{"formula": "silver (100) surface covered in turn by MgO, NiO and NiO layers at a compressive strain of 1.5%", "xc": "r2SCAN", "work function [eV]": 3.55, "ordering energy E_ord [meV]": 121, "stress in the film [N/m]": -1.99, "work per unit area to separate the interface into two free surfaces [J m⁻²]": 0.585}